Calculated properties

PBE+D3(BJ) predicts that ordered W0.5Mo0.5S2 (No. 187) has an a of 3.152 Å, a c of 12.12 Å, a density ρ of 6.500 g/cm^3, a mean distance to the closest neighbouring atom of 2.404 Å and a S–neighbour distance averaged over the 3 closest atoms of 2.404 Å.
PBEsol predicts that NbWAl10 (P321) (2 + 2 superlattice) has a volume of 16 Å³ per atom.
r2SCAN predicts that HfZrSiGeO8 (P2) (2 + 2 superlattice) has a direction-averaged hole mass m_h (harmonic mean) of 1.523 mₑ.
r2SCAN predicts that ordered Sr0.5Ba0.5HfO3 (No. 123) has a density ρ of 7.965 g/cm^3, a mean distance to the closest neighbouring atom of 2.229 Å, an a of 4.134 Å, a c of 8.268 Å and a Hf–neighbour distance averaged over the 6 closest atoms of 2.067 Å.
LDA predicts that K2 Pt1 S1 Se1 (No. 47) (1 + 1 superlattice) has a conduction-band effective mass of 0.55 mₑ.
PET-OMAD-S (machine-learned potential) predicts that TiPtSi2 (Pmn21) has an E_form of -0.6 eV/atom.
r2SCAN predicts that TiNbRu2 intermetallic (No. 123) has a N(E) within ~0.4 eV of E_F of 0.642 states/eV per atom.
SevenNet-0 (machine-learned potential) gives ordered Ba0.5Sr0.5O2 (No. 38) (1 + 1 superlattice) a volume of 20 Å³ per atom.
PET-MAD-S 1.6 (machine-learned potential) predicts that YGaN2 (P3m1) has a volume of 15 Å³ per atom.
PET-OMAD-S (machine-learned potential) predicts that Cs2CdPbBr3Cl3 (R3m) (1 + 1 superlattice) has a highest phonon frequency at q = 0 for the cell used in the calculation of 243.1 cm^-1.
PBE gives ordered Mg0.5Zn0.5SiO3 (No. 10) (2 + 2 superlattice) (remark: doubtful) a direction-averaged hole mass m_h (harmonic mean) of 1.819 mₑ.
PBE gives Al3 As2 Sb1 (No. 156) a density ρ of 3.797 g/cm^3, a mean distance to the closest neighbouring atom of 2.515 Å, an a of 4.171 Å, a c of 10.23 Å and an Al–neighbour distance averaged over the 4 closest atoms of 2.557 Å.
PBE predicts that TiVMo intermetallic (No. 74) has a N(E) within ~0.4 eV of E_F of 0.991 states/eV per atom.
PBE gives NbMoN2 (P-3m1) an a of 2.896 Å, a c of 5.767 Å, a density ρ of 8.598 g/cm^3, a mean distance to the closest neighbouring atom of 2.199 Å and a Mo–neighbour distance averaged over the 6 closest atoms of 2.190 Å.
HSEsol predicts that a sheet of Pb1 Sb2 Te4 has an ionization energy of 5.5 eV.
r²SCAN+D3(BJ) predicts that ordered Ta0.5Nb0.5MoS4 (No. 6) (2 + 2 superlattice) has a N(E) within ~0.4 eV of E_F of 0.465 states/eV per atom.
PET-OMat-S (machine-learned potential) gives dysprosium lutetium iridium boride (DyLuIr6B4) (No. 191) (1 + 1 superlattice) a polycrystalline shear modulus in the Voigt-Reuss-Hill approximation of 117.4 GPa, a Young's modulus E in the Hill approximation of 304.8 GPa, a C11 of 434.7 GPa, a C12 of 124.9 GPa, a C13 of 207.3 GPa and a C33 of 314.8 GPa.
GFN1-xTB (tight binding) predicts that ordered In0.5Ga0.5P0.5As0.5 (No. 25) (3 + 3 superlattice) has a volume of 25 Å³ per atom.
r2SCAN gives ordered Si0.75Sn0.25 (No. 156) a volume of 23 Å³ per atom.
LDA gives PtSTe (P3m1) (remark: doubtful: it includes the strain energy of another functional's geometry) an E_form of -0.4 eV/atom.
PBEsol gives ordered K0.5Li0.5NbO3 (No. 146) a calculated band gap of 2.7 eV.
PBEsol predicts that Hf3Zr3AlSn intermetallic (No. 146) (1 + 1 superlattice) has a N(E) within ~0.4 eV of E_F of 1.145 states/eV per atom.
PBE predicts that ordered K0.5Na0.5Au (No. 123) has a volume of 27 Å³ per atom.
LDA predicts that ordered In0.75Ga0.25Te0.25Se0.25S0.5 (No. 156) (2 + 2 superlattice) (remark: doubtful: it includes the strain energy of another functional's geometry) has an E_form of -0.5 eV/atom.